clean Cu(111), O atom (in H3OSi; bonded to H and Si) of reacted SiH3(OH) (split into H3OSi (on Cu) and H (on Cu)), θ = 1.14 nm⁻²
functional: r2SCAN ΔSCF on r2SCAN+rVV10 geometries
remark: not checked against measurements; other products may be lower
O 1s BE shift (adsorbate-free surface WF added, ref. O bound to H and Si in SiH3(OH) gas): -2.74 eV
initial-state part of the O 1s shift (relative to O bonded to H and Si in gaseous SiH3(OH), after adding the adsorbate-free surface's work function): 0.37 eV
final-state (screening) part of the O 1s shift (relative to O bonded to H and Si in gaseous SiH3(OH), after adding the adsorbate-free surface's work function): -3.11 eV

Al2O3 on Al0.25Ga0.75N(0001), O atom (bonded to 4 Al at 1.88 to 2.17 Å; 2.4 Å from the defect's centre; 3.2 Å into the amorphous Al2O3 from the interface at the N face (000-1) of Al0.25Ga0.75N) at an O vacancy (charge 0; 1.7 Å into the amorphous Al2O3 from the interface at the N face (000-1) of Al0.25Ga0.75N) in a stack
functional: HSE06 ΔSCF
remark: atoms' shifts narrowly missed their lab check; one small model of the interface; the glass has partly ordered; atoms move off their sites; a bond of the stack has broken
EB(O 1s, with defect) − EB(O 1s, same atom without defect): 0.73 eV

bilayer of a-Al2O3 on top of a-InGaZnO4, O atom (bonded to 3 In at 2.06 to 2.19 Å and 1 Zn at 2.13 Å; 3.3 Å from the defect's centre; 5.1 Å into the amorphous InGaZnO4 from the interface) at an O vacancy with added N (charge -1; 2.5 Å into the amorphous InGaZnO4 from the interface) in a stack
functional: r2SCAN ΔSCF on HSE06 geometries
remark: atoms' shifts narrowly missed their lab check; one small model of the interface; includes a wider rearrangement of the stack
EB(O 1s, with defect) − EB(O 1s, same atom without defect): 0.03 eV

a-In-Zn-O (cation ratio In:Zn = 5:1), O atom (of a hydroxyl; neighbours Zn at 1.97 Å (which has 3 O), In at 2.13 Å (6 O), In at 2.36 Å (6 O); H at 1.048 Å; 1.05 Å from the defect) at interstitial H (charge -1; as a hydroxyl; nearest metals Zn at 2.4 Å, In at 2.6 Å, In at 2.6 Å, In at 2.7 Å and In at 2.9 Å)
functional: HSE06 ΔSCF on r2SCAN geometries
remark: a learned potential made the glass; metals trap two of the electrons, and in HSE06 such forms are almost never as stable as charge +1; includes a lasting rearrangement of the glass; without the cell's charged background, about 0.2 eV higher per unit of positive charge
O 1s binding energy relative to the average for oxygen in the defect-free film: 0.39 eV

o-Hf0.5Zr0.5O2(100) on a-SiO2, O atom (bonded to 1 Si at 1.58 Å and 1 Hf at 2.00 Å with an angle of 125°; 3.7 Å from the defect's centre; 0.7 Å into the amorphous SiO2 from the interface) at an O vacancy with added 2 F (charge 0; 0.7 Å into the orthorhombic Hf0.5Zr0.5O2 from the interface) in a stack
functional: PBEsol ΔSCF on HSE06 geometries
remark: atoms' shifts narrowly missed their lab check; one small model of the interface; the alloy is an ordered stand-in; includes this model's interface dipole
O 1s core-level binding energy shift, referenced to the mean line inside orthorhombic Hf0.5Zr0.5O2 without the defect: -0.37 eV
initial-state (ground-state) contribution to the O 1s CLS vs. the mean line in pristine orthorhombic Hf0.5Zr0.5O2: -1.21 eV
final-state binding-energy shift ΔE_final of O 1s w.r.t. the interior average of defect-free o-phase Hf0.5Zr0.5O2: 0.84 eV

monoclinic hafnium dioxide [P21/c], W at an interstitial site, charge +4, atom: O with 1 W at 2.17 Å, 3 Hf at 2.19 to 2.25 Å and 3 O at 2.41 to 2.63 Å, 2.2 Å from the defect
functional: HSE06 ΔSCF on r2SCAN geometries
remark: such values missed their lab check; the ground state's spin is unsure
O 1s XPS chemical shift vs. the equivalent site in the defect-free crystal: 1.25 eV
O 1s core-level binding energy shift relative to the average over O sites in the perfect crystal: 1.51 eV

amorphous oxide with a metal composition of In:Ga:Zn = 2:3:1, O atom (neighbours Ga at 1.83 Å (which has 4 O), Ga at 1.87 Å (4 O), In at 2.20 Å (6 O); 3.54 Å from the defect) at interstitial H (charge -1; as H on metal; nearest metals Zn at 1.6 Å, Zn at 1.8 Å, In at 2.6 Å, Ga at 3.1 Å and Ga at 3.4 Å)
functional: HSE06 ΔSCF on r2SCAN geometries
remark: not checked against measurements; a learned potential made the glass; usually not the lowest form at this charge; includes a lasting rearrangement of the glass; without the cell's charged background, about 0.2 eV higher per unit of positive charge
O 1s binding energy relative to the average for oxygen in the defect-free film: 0.41 eV

bilayer of a-Al2O3 on top of a-In3GaZn2O8, O atom (bonded to 1 Zn at 1.96 Å, 2 In at 2.10 to 2.16 Å and 1 Ga at 2.14 Å; 5.0 Å from the defect's centre; 6.8 Å into the amorphous In3GaZn2O8 from the interface) at an O vacancy (charge +2; 6.8 Å into the amorphous In3GaZn2O8 from the interface) in a stack
functional: r2SCAN ΔSCF on HSE06 geometries
remark: atoms' shifts narrowly missed their lab check; one small model of the interface; includes a wider rearrangement of the stack; an unsure alignment
EB − ⟨EB⟩ for O 1s (average taken inside the amorphous In3GaZn2O8 without the defect): 0.10 eV

amorphous Al2O3 on amorphous InGa3Zn2O8, O atom (bonded to 2 Ga at 1.84 to 1.93 Å and 1 In at 2.16 Å; 1.5 Å from the defect's centre; 6.6 Å into the amorphous InGa3Zn2O8 from the interface) at an O vacancy (charge +2; 6.5 Å into the amorphous InGa3Zn2O8 from the interface) in a stack
functional: HSE06 ΔSCF
remark: atoms' shifts narrowly missed their lab check; one small model of the interface; includes a wider rearrangement of the stack; atoms move off their sites
EB(O 1s, with defect) − EB(O 1s, same atom without defect): 0.57 eV

amorphous oxide with a metal composition of In:Ga:Zn = 1:3:6, O atom (neighbours Ga at 1.86 Å (which has 4 O), Zn at 2.02 Å (4 O), Zn at 2.03 Å (4 O), Zn at 2.11 Å (4 O)), sample 8, generated by quenching, no defect introduced
functional: HSE06 ΔSCF on r2SCAN geometries
remark: not checked against measurements; a learned potential made the glass
O 1s binding energy relative to the average for oxygen in the defect-free film: 0.45 eV

Hf0.5Zr0.5O2 on Si(001) with an interfacial SiO2 layer, O atom (bonded to 2 Si at 1.62 to 1.69 Å with an angle of 158°; 2.4 Å from the defect's centre; 2.2 Å into the amorphous SiO2 from the SiO2/Hf0.5Zr0.5O2 interface nearest the channel's lower face) at an O vacancy (charge 0; 0.1 Å into the amorphous Hf0.5Zr0.5O2 from the SiO2/Hf0.5Zr0.5O2 interface nearest the channel's lower face) in a stack
functional: r2SCAN ΔSCF on HSE06 geometries
remark: atoms' shifts narrowly missed their lab check; one small model of the interface
O 1s binding energy shift with respect to the average peak position within the amorphous SiO2 on top of the channel without the defect: -0.66 eV

bilayer of a-Al2O3 on top of a-SiO2, O atom (bonded to 3 Al at 1.81 to 1.95 Å; 2.0 Å from the defect's centre; 3.0 Å into the amorphous Al2O3 from the interface) at an O vacancy (charge +2; 3.7 Å into the amorphous Al2O3 from the interface) in a stack
functional: PBEsol ΔSCF on HSE06 geometries
remark: atoms' shifts narrowly missed their lab check; one small model of the interface; includes a wider rearrangement of the stack
EB(O 1s, with defect) − EB(O 1s, same atom without defect): 1.32 eV
O 1s initial-state shift referenced to the same atom without the defect: 1.49 eV
final-state contribution to the O 1s core-level shift relative to the same atom without the defect: -0.17 eV

SiO2-covered Si3N4, O atom (bonded to 3 Si at 1.76 to 1.83 Å; 4.3 Å from the defect's centre; 1.6 Å into the amorphous SiO2 from the interface) at an O vacancy (charge +2; 0.2 Å into the amorphous SiO2 from the interface) in a stack
functional: HSE06 ΔSCF
remark: atoms' shifts narrowly missed their lab check; one small model of the interface; the defect has rebonded away from its first site
EB(O 1s, with defect) − EB(O 1s, same atom without defect): 2.76 eV

Si4O5N2 on Si(001), O atom (bonded to 2 Si at 1.60 to 1.72 Å with an angle of 149°; 2.4 Å from the defect's centre; 0.2 Å into the Si from the interface) at interstitial H (charge -1; 0.1 Å into the amorphous Si4O5N2 from the interface) in a stack
functional: PBEsol ΔSCF on HSE06 geometries
remark: atoms' shifts narrowly missed their lab check; one small model of the interface; includes this model's interface dipole
EB − ⟨EB⟩ for O 1s (average taken inside the amorphous Si4O5N2 without the defect): -1.44 eV
O 1s initial-state shift with respect to the average binding energy in the interior of the amorphous Si4O5N2 without the defect: -0.45 eV
final-state term in ΔEB(O 1s), taking the interior mean of the defect-free amorphous Si4O5N2 as zero: -0.99 eV

a-In-Ga-O (cation ratio In:Ga = 1:2), O atom (neighbours Ga at 1.84 Å (which has 5 O), Ga at 1.90 Å (5 O), In at 2.12 Å (6 O)), sample 4, generated by quenching, no defect introduced
functional: LAK ΔSCF on r2SCAN geometries
remark: not checked against measurements; a learned potential made the glass
O 1s binding energy relative to the average for oxygen in the defect-free film: -0.27 eV

HfO2/SiO2 on Si(110), O atom (bonded to 3 Hf at 2.02 to 2.29 Å; 2.5 Å from the defect's centre; 4.5 Å into the amorphous HfO2 from the SiO2/HfO2 interface nearest the channel's lower face) at an O vacancy (charge 0; 4.8 Å into the amorphous HfO2 from the SiO2/HfO2 interface nearest the channel's upper face) in a stack
functional: r2SCAN ΔSCF on HSE06 geometries
remark: atoms' shifts narrowly missed their lab check; one small model of the interface
EB(O 1s, with defect) − EB(O 1s, same atom without defect): 0.15 eV

amorphous SiO2 with 4.1 Si-CH3 per nm², O atom (in C12H28HfO4; bonded to C and Hf; one of 3 alike) of reacted Hf(OiPr)4 (split into C9H21HfO3 (on O) and C3H7O (on Si)), coverage 0.34 per nm²
functional: r2SCAN ΔSCF on r2SCAN+rVV10 geometries
remark: not checked against measurements; one small patch, and a learned potential made the glass; other products may be lower
core-level O 1s binding-energy shift (relative to O bonded to C and Hf in gaseous Hf(OiPr)4): -0.34 eV
initial-state part of the O 1s shift (relative to O bonded to C and Hf in gaseous Hf(OiPr)4): 0.23 eV
final-state (screening) part of the O 1s shift (relative to O bonded to C and Hf in gaseous Hf(OiPr)4): -0.57 eV

amorphous oxide with a metal composition of In:Ga:Zn = 3:1:1, O atom (of a hydroxyl; neighbours In at 2.18 Å (which has 6 O), In at 2.21 Å (6 O), In at 2.44 Å (6 O); H at 0.994 Å; 0.99 Å from the defect) at interstitial H (charge +1; as a hydroxyl; nearest metals Zn at 2.2 Å, In at 2.4 Å, In at 2.6 Å, Ga at 2.6 Å and In at 2.9 Å)
functional: r2SCAN ΔSCF
remark: a learned potential made the glass; without the cell's charged background, about 0.2 eV higher per unit of positive charge
O 1s binding energy relative to the average for oxygen in the defect-free film: 1.15 eV

bilayer of a-HfO2 on top of a-InGaZnO4, O atom (bonded to 1 H at 0.99 Å, 1 Zn at 1.99 Å and 1 In at 2.02 Å; bonded to the added H; 2.1 Å into the amorphous InGaZnO4 from the interface) at Si on Ga's site with added H (charge +2; 2.6 Å into the amorphous InGaZnO4 from the interface) in a stack
functional: PBEsol ΔSCF on HSE06 geometries
remark: atoms' shifts narrowly missed their lab check; one small model of the interface; includes a wider rearrangement of the stack
EB(O 1s, with defect) − EB(O 1s, same atom without defect): 1.49 eV
O 1s initial-state shift referenced to the same atom without the defect: 0.87 eV
final-state contribution to the O 1s core-level shift relative to the same atom without the defect: 0.62 eV

a-In-Zn-O (cation ratio In:Zn = 1:5), O atom (neighbours Zn at 1.89 Å (which has 3 O), Zn at 1.94 Å (4 O), Zn at 1.98 Å (4 O), Zn at 2.00 Å (4 O); 3.04 Å from the defect) at an O vacancy (charge +2; the missing O was bonded to 1 In and 3 Zn; nearest metals Zn at 2.4 Å, Zn at 2.5 Å, Zn at 2.7 Å, Zn at 3.1 Å and In at 3.1 Å)
functional: HSE06 ΔSCF on r2SCAN geometries
remark: not checked against measurements; a learned potential made the glass; includes a lasting rearrangement of the glass; without the cell's charged background, about 0.2 eV higher per unit of positive charge
O 1s binding energy relative to the average for oxygen in the defect-free film: 0.50 eV

amorphous oxide with a metal composition of In:Ga:Zn = 3:2:1, O atom (neighbours Ga at 1.81 Å (which has 4 O), Zn at 1.94 Å (3 O), In at 2.09 Å (5 O); 2.86 Å from the defect) at an O vacancy (charge 0; the missing O was bonded to 1 Ga and 3 Zn; nearest metals Zn at 1.6 Å, Ga at 1.7 Å, Zn at 2.3 Å, Zn at 2.5 Å and In at 3.2 Å)
functional: HSE06 ΔSCF on r2SCAN geometries
remark: not checked against measurements; a learned potential made the glass
O 1s binding energy relative to the average for oxygen in the defect-free film: 0.12 eV

clean Mo(110), O atom (bonded to C and Hf, and to Mo of the surface; one of 3 alike) of intact adsorbed Hf(OEt)4, θ = 0.65 nm⁻²
functional: PBEsol ΔSCF on r2SCAN+rVV10 geometries
remark: not checked against measurements
core-level O 1s binding-energy shift (relative to O bonded to C and Hf in gaseous Hf(OEt)4, a mean over 4 such atoms, after adding the adsorbate-free surface's work function): -0.41 eV

amorphous oxide with a metal composition of In:Ga:Zn = 1:4:1, O atom (of those within 4 Å) whose 1s level changes most at interstitial H (charge -1)
functional: HSE06 ΔSCF on r2SCAN geometries
remark: not checked against measurements; a learned potential made the glass; without the cell's charged background, about 0.2 eV higher per unit of positive charge; some sites include a lasting rearrangement of the glass; most sites probably have a lower form
mean O 1s binding-energy shift of the 4 sites coordinated by 1 In and 2 Ga, referenced to the mean for O in the defect-free film: -0.53 eV
average O 1s binding energy shift of the 4 O atoms coordinated by 1 In, 2 Ga and 1 Zn, with respect to the O average in the defect-free film: -0.22 eV

bilayer of a-HfO2 on top of a-In3GaZn2O8, O atom (bonded to 1 H at 0.96 Å and 3 Hf at 2.12 to 2.73 Å; bonded to the added H; 1.6 Å into the amorphous HfO2 from the interface) at interstitial H (charge +1; 0.7 Å into the amorphous HfO2 from the interface) in a stack
functional: r2SCAN ΔSCF on HSE06 geometries
remark: atoms' shifts narrowly missed their lab check; one small model of the interface
EB(O 1s, with defect) − EB(O 1s, same atom without defect): 2.36 eV